Task: estimate the transition-state theory on HSE06-D3(BJ)//r²SCAN+rVV10 result for the reaction RuO4 → RuO4* (in which the surface's Si-N bond parts) at a full inhibitor layer of butyltrihydroxysilane (bound by Si(nBu)(OH)3 + NH2* → SiC4H11O3* + NH3; 3.4 per nm²) on amorphous Si₃N₄ with 4.3 NH₂ and 4.3 NH per 100 Å² of surface (1.16 nm² slab cell, gas phase at 10 Pa) (remark: not checked against measurements; a structure isn't fully relaxed; from a constrained structure, not a true saddle; its edge-sharing tetrahedra may be unusually reactive; its electronic state is in doubt; one patch of a glass that a learned potential made; the final products' energy is unknown; the slab has a lower form; with estimated vibrations).
Answer: log10 of the site-normalized net reaction rate in s⁻¹ at 150 °C, with competing channels neglected -26.7, log10 of the site-normalized net reaction rate in s⁻¹ at 250 °C, with competing channels neglected -21.4 and log10 of the site-normalized net reaction rate in s⁻¹ at 350 °C, with competing channels neglected -17.7

Task: estimate the transition-state theory on r²SCAN+rVV10 result for the reaction O-H* + Hf(NMe2)4 → O-Hf(NMe2)3* + HNMe2 (Hf(NMe2)4 = tetrakis(dimethylamido)hafnium) at a full inhibitor layer of HCOOH (bound by HCOOH + OH* → CHO2* + H2O; 4.1 per nm²), less one molecule per cell, on amorphous SiO₂ surface bearing 4.1 OH groups per nm² (1.45 nm² slab cell, gas phase at 10 Pa) (remark: not checked against measurements; from a constrained structure, not a true saddle; one patch of a glass that a learned potential made; the slab has a lower form; with estimated vibrations).
Answer: log10 of the site-normalized net reaction rate in s⁻¹ at 150 °C, with competing channels neglected 4.1, log10 of the site-normalized net reaction rate in s⁻¹ at 250 °C, with competing channels neglected 3.7 and log10 of the site-normalized net reaction rate in s⁻¹ at 350 °C, with competing channels neglected 2.5

Task: estimate the transition-state theory on HSE06-D3(BJ)//r²SCAN+rVV10 result for the reaction MoCl5 → MoCl4* + Cl* on amorphous Al₂O₃ with no terminating surface groups (1.11 nm² slab cell, gas phase at 10 Pa) (remark: r2SCAN+rVV10 missed its lab check on sticking probabilities; an upper limit; no saddle was found; one patch of a glass that a learned potential made; the adsorbed molecule has a nearly broken bond).
Answer: log10 of the site-normalized net reaction rate in s⁻¹ at 150 °C, with competing channels neglected 4.2, log10 of the site-normalized net reaction rate in s⁻¹ at 250 °C, with competing channels neglected 4.1, log10 of the site-normalized net reaction rate in s⁻¹ at 350 °C, with competing channels neglected 4.1 and log10 of the site-normalized net reaction rate in s⁻¹ at 450 °C, with competing channels neglected 4.1

Q: What does transition-state theory on HSE06-D3(BJ)//r²SCAN+rVV10 give for the reaction SiH3Me → SiH2Me* + H* (SiH3Me = methylsilane) on amorphous HfO2 with 6.7 OH per nm² (1.19 nm² cell, gas at 10 Pa) (remark: r2SCAN+rVV10 missed its lab check on sticking probabilities; one patch of a glass that a learned potential made; the product can fall back, so it assumes a further step that takes 1 s; the product is barely a minimum; with estimated vibrations)?
A: The log10 of the site-normalized net reaction rate in s⁻¹ at 150 °C, with competing channels neglected is -14.5, the log10 of the site-normalized net reaction rate in s⁻¹ at 250 °C, with competing channels neglected is -14.3, the log10 of the site-normalized net reaction rate in s⁻¹ at 350 °C, with competing channels neglected is -14.2 and the log10 of the site-normalized net reaction rate in s⁻¹ at 450 °C, with competing channels neglected is -14.2.